First-principles data

DFT (r2SCAN) predicts that N<sub>5</sub>Pm<sub>4</sub>Sm (I4) has a VB1–VB2 splitting of 0.00 eV.